Task: estimate the MACE-MPA-0 (machine-learned potential) result for ZrSi6C4Ge3 in R3m (remark: without LO-TO splitting).
Answer: highest zone-center phonon frequency 803 cm-1

Task: estimate the PBEsol result for Co3PdFe3 in R3.
Answer: net magnetic moment 1.85 μB/atom

Task: estimate the HSE06@PBE result for Sn5Ge3O8 in Imm2 (+2.25% biaxial strain in the (001) plane, other dimensions held).
Answer: computed smallest direct gap 1.538 eV

Task: estimate the PBE result for Sr4Sn3 in I-43d (remark: without LO-TO splitting).
Answer: highest zone-center phonon frequency 111 cm-1

Q: What does r2SCAN give for SnO (tin monoxide) in Fm-3m (remark: doubtful: it includes the strain energy of another functional's geometry)?
A: The energy relative to the Pmn21 structure is 533.2 meV/atom.

Q: What does HSE06@PBE give for HgZnS2 in Cm (-0.8% biaxial strain in the (001) plane)?
A: The computed smallest direct gap is 1.457 eV.

Task: estimate the BLYP result for CdHg3Zn2O6 in P3m1 (at 6 GPa).
Answer: volume 15.6 Å³/atom

Q: What does WC give for W2MoO9 in Cmmm?
A: The computed smallest direct gap is 0.506 eV.